amorphous TiO2 surface bearing 4.1 OH groups per nm², reaction O-H* + Hf(NMe2)4 → O-Hf(NMe2)3* + HNMe2 (Hf(NMe2)4 = tetrakis(dimethylamido)hafnium) at a full inhibitor layer of butanethiol (bound by BuSH + OH* → C4H9S* + H2O; 2.7 per nm²), A = 1.46 nm² per cell by HSE06-D3(BJ)//r²SCAN+rVV10 (remark: not checked against measurements; a lower path may exist; a surface atom is drawn up, over an unknown barrier; from a constrained structure, not a true saddle; one patch of a glass that a learned potential made; the top may be a constrained point on the way into the layer) => TS energy relative to separated reactants -0.57 eV, shift of the transition-state energy by the inhibitor, inhibited less uninhibited surface, each at its best site 1.75 eV
amorphous Al2O3 surface bearing 7.2 OH groups per nm², dicarbonyl(methylcyclopentadienyl)(nitrosyl)molybdenum adsorbed, A = 1.11 nm² per cell by transition-state theory on rev-vdW-DF2//r²SCAN+rVV10 (remark: not checked against measurements; one patch of a glass that a learned potential made; the slab has a lower form) => Arrhenius activation energy E_a,des for desorption of the intact molecule, T = 250 °C 0.83 eV, log10 of the first-order rate constant for molecular desorption in s⁻¹ at 150 °C 8.6, log10 of the first-order rate constant for molecular desorption in s⁻¹ at 250 °C 10.5, log10 of the first-order rate constant for molecular desorption in s⁻¹ at 350 °C 11.8, log10 of the first-order rate constant for molecular desorption in s⁻¹ at 450 °C 12.6
niobium in #229 by r²SCAN (remark: not checked against measurements) => ballistic conductance per unit area across the (001) plane 1.93 ×10¹⁵ S/m², ballistic conductance per unit area across the (110) plane 1.87 ×10¹⁵ S/m², ballistic conductance per unit area across the (111) plane 1.88 ×10¹⁵ S/m², average Sharvin conductance per unit area over all plane orientations 1.89 ×10¹⁵ S/m²
OH⁻ formation from gaseous WF5(OH) by electron-induced ion-pair dissociation, leaving WF5⁺ by r²SCAN-D4//ωB97X-D3(BJ) (remark: not checked against measurements) => thermodynamic threshold energy at 0 K 11.48 eV
silicon nitride Si-N scission by HF2⁻ with NH4⁺ (aqueous, cluster model Si(OH)3-N(SiH3)2), associative mechanism, 3 additional explicit waters, preformed etchant complex at 1 mol/L by B3LYP-D4/C-PCM (remark: this method missed its lab check; ωB97M-V's Si-N barriers are far below those from measured etch rates) => Gibbs free energy at 25 °C of the upper point relative to the lower point (points taken from the ωB97M-V barrier) 85.4 kJ/mol
Cl at the Σ13 (510)[001] symmetric tilt grain boundary in fcc Cu, substituting for Cu, 3.07 solute atoms per nm² by LAK + Landauer transport (remark: the same calculation in r2SCAN missed its lab check on pure metals' clean boundaries; may not be converged) => additional specific resistance due to the solute 0.46 fΩ m², RA product 0.575 fΩ m², average electron reflection coefficient 39.3 %, area-normalised Landauer conductance, G/A 0.6839 ×10¹⁵ S/m²
dissociation of HCN* into CH* and N* on the Si-terminated TiSi(210) surface (lattice parameters b < c < a) by rev-vdW-DF2 => d_TS(C-N), breaking bond 1.95 angstrom, magnitude of the imaginary vibrational wavenumber at the saddle point, slab kept rigid 507 cm⁻¹, net adsorbate charge at the transition state from Bader analysis -2.33 e, zero-point energy correction to the forward activation energy -0.07 eV
N2 adsorbed on amorphous Si3N4 with 4.3 NH2 and 4.3 NH per nm², coverage 0.86 per nm², intact by r²SCAN+rVV10 (remark: not checked against measurements; one small patch, and a learned potential made the glass; the surface is metastable, as it has a lower form) => adsorption energy (negative if bound) -0.17 eV
amorphous-phase InGaZnO4, O atom (bonded to 2 In, 1 Ga and 1 Zn; 3.31 Å from the defect) at an O vacancy holding two H (charge 0; as two H on metals; the missing O was bonded to 3 In and 1 Ga; nearest metals Ga at 1.7 Å, In at 2.1 Å, In at 2.3 Å, In at 2.6 Å and Zn at 3.4 Å) by HSE06 on r²SCAN geometries (remark: such values missed their lab check; a learned potential made the glass) => nuclear quadrupole coupling constant C_Q of ¹⁷O 2.34 MHz
a-SiO2 surface, OH coverage 4.1 nm⁻², etch step (*O)2Si(OH)2 + HF(g) → (*O)2SiF(OH) + H2O(g) (HF replacing OH, with a neighbouring group of the surface as the proton's relay), four-coordinate silicon site, initial bond distances to oxygen 1.60, 1.63, 1.64 and 1.64 Å, 1.45 nm² cell by rev-vdW-DF2//r²SCAN+rVV10 (remark: not checked against measurements; a better way to the gas may need less; one patch of a glass that a learned potential made; one site of one small amorphous model; the surface is metastable, as it has a lower form) => energy change on desorption of the gaseous product 0.14 eV
gas-phase reaction SiH3OC(CF3)(CHC(CF3)(O)) → SiHOC(CF3)(CHC(CF3)(O)) + H2 by rev-vdW-DF2//ωB97M-V (remark: the same calculation in ωB97M-V missed its lab check on main-group barriers) => activation enthalpy at 298 K (one step) 221.6 kJ/mol
the bcc Mo(110) / 4 atomic planes of fcc Ir(111) / bcc Mo(110) junction, listed from the bottom up, matched at 14:15:14 surface cells, strained by up to 1.5%, each crystal's close-packed rows turned from the last one's by 11° then 11° by GGA-PBEsol (remark: the same calculation in r2SCAN missed its lab check; an idealized interface) => adhesion energy of the Ir/upper Mo interface 5.39 J/m²
amorphous HfO2 surface bearing 6.7 OH groups per nm², reaction BuCCH → C6H9* + H* (by C-H scission; BuCCH = 1-hexyne), A = 1.19 nm² per cell by optB88-vdW//r²SCAN+rVV10 (remark: not checked against measurements; one patch of a glass that a learned potential made) => ΔE, separated reactants → adsorbed products -0.33 eV
vitreous CaMgSi2O6, reaction Mg-O + H2O → Mg-OH + H-O of one molecule with one Mg-O bond, at one 1.97 Å bond picked as typical, with the attacked Mg bonded to 6 O, and the leaving O to 1 Si, 1 Mg and 1 Ca at angles of 101° and 129° to the bond by transition-state theory on r²SCAN+rVV10 (remark: not checked against measurements; a learned potential made the glass; other bonds change too; includes the molecule's move from another atom, where it may react more easily; the attacked bond doesn't fully break; no tunnelling or back reaction) => log10 prefactor (s⁻¹, incl. ZPE term, 25 °C) 13.5, log10 prefactor (s⁻¹, incl. ZPE term, 400 °C) 13.4, log10 prefactor (s⁻¹, incl. ZPE term, 900 °C) 13.5
gas-phase reaction InMe2F → InMe2 + F by a collision-limit estimate on r²SCAN-D4//PBE0-D3(BJ) (remark: not checked against measurements) => log10 of an upper bound on the high-pressure rate constant in s⁻¹ at 200 °C -38.6, log10 of an upper bound on the high-pressure rate constant in s⁻¹ at 300 °C -28.9, log10 of an upper bound on the high-pressure rate constant in s⁻¹ at 400 °C -22.1
gaseous SnMe3F, name: fluorotrimethyltin by ωB97M-V//ωB97X-D3(BJ) (remark: the ion is at best metastable) => tin 5p content of the orbital containing the added electron in the relaxed negative ion 42 %, tin 5s content of the orbital containing the added electron in the relaxed negative ion 21 %, carbon 2p content of the orbital containing the added electron in the relaxed negative ion 14 %, fluorine 2p content of the orbital containing the added electron in the relaxed negative ion 8 %, hydrogen 1s content of the orbital containing the added electron in the relaxed negative ion 5 %, carbon 2s content of the orbital containing the added electron in the relaxed negative ion 4 %
Lu atom adsorbed on the mixed Lu–Si termination of CrB-type LuSi(001), unreconstructed surface by PBEsol + transition-state theory with r²SCAN vibrations (remark: the same calculation in r2SCAN missed its lab check on pure metals' adatoms; this ideal face wouldn't be stable in equilibrium) => log10 of the defect diffusivity along [100] in cm²/s at 300 °C -14.0, log10 of the mass-transfer surface diffusivity δ_s·D_s in cm^3/s along [100] at 100 °C, stoichiometric composition -48.7, log10 of the mass-transfer surface diffusivity δ_s·D_s in cm^3/s along [100] at 300 °C, stoichiometric composition -35.0, log10 of the mass-transfer surface diffusivity δ_s·D_s in cm^3/s along [100] at 400 °C, stoichiometric composition -31.2
amorphous Ga-Zn oxide (Ga:Zn = 1:2), O atom (neighbours Ga at 1.85 Å (which has 4 O), Zn at 2.02 Å (4 O), Zn at 2.03 Å (4 O), Zn at 2.20 Å (4 O); 2.89 Å from the defect) at an O vacancy (charge 0; the missing O was bonded to 2 Ga and 1 Zn; nearest metals Ga at 1.5 Å, Ga at 1.6 Å, Zn at 2.0 Å, Zn at 2.7 Å and Zn at 3.6 Å) by HSE06 ΔSCF on r²SCAN geometries (remark: not checked against measurements; a learned potential made the glass) => O 1s XPS binding energy shift vs. the mean over O atoms in the defect-free film 0.12 eV
I4/mmm Pt2Si(112) with one adsorbed Cl atom per cell, surface area per cell: 137 Å² by PBEsol + Boltzmann transport (remark: the same calculation in r2SCAN missed its lab check on pure metals) => 1 - p (0 for a specular surface) 0.830, one surface's contribution to (ρ − ρ_0)d in a thick film, averaged over all current directions 25.07 μΩ cm nm, resistivity increase due to surface scattering times film thickness, per surface, for thick films carrying current along [11-1] 20.86 μΩ cm nm, resistivity increase due to surface scattering times film thickness, per surface, for thick films carrying current along [1-10] 29.25 μΩ cm nm, diffuse scattering cross-section per defect, σ_diff 6.9 Å², rise in ρd above the clean-surface value, normalised to one defect per nm² 2.08 μΩ cm nm
clean W(110), reaction HfCp2Me2 → Hf(C5H5)2Me* + Me* (HfCp2Me2 = bis(cyclopentadienyl)dimethylhafnium) at a full inhibitor layer of acetic acid (bound by AcOH → C2H3O2* + ½ H2; 7.4 per nm²), less one molecule per cell,, cell footprint 1.48 nm², gas pressure set to 10 Pa by transition-state theory on rev-vdW-DF2//r²SCAN+rVV10 (remark: not checked against measurements; from a constrained structure, not a true saddle; the inhibitors move aside, over an unknown barrier; with estimated vibrations) => log10(k/s⁻¹) from the adsorbed state at 250 °C -41.7
Si2CN4 in Aea2, In on Si's site, with the pure elements as reservoirs by r²SCAN with HSE06 band edges (remark: not converged with the cell's size; not checked against measurements) => defect formation enthalpy with the Fermi energy at midgap 3.54 eV, favored charge state for the Fermi level at the gap center -1 e
vanadium disilicide in #180, (10-12) face, outer planes as cut: Si/Si2/Si/Si at depths of 0.0/0.4/0.9/1.2 Å by rev-vdW-DF2 (remark: not checked against measurements) => work function 5.10 eV [expt.: VSi2 (P6222): work function 3.2 eV (298 K)]
gaseous SeMe⁺, triplet, cation of: methylselenium by ωB97X-D3(BJ) => Se–C separation 1.890 angstrom
a-InGaZnO (In:Ga:Zn = 5:1:3), In atom (bonded to 6 O; 3.86 Å from the defect) at an O vacancy (charge +2; the missing O was bonded to 3 In; nearest metals In at 2.1 Å, In at 2.4 Å, In at 2.5 Å, Ga at 3.1 Å and Zn at 3.5 Å) by HSE06 on r²SCAN geometries (remark: such values missed their lab check, which had only other elements; a learned potential made the glass) => nuclear quadrupole interaction constant C_Q(¹¹⁵In) 229 MHz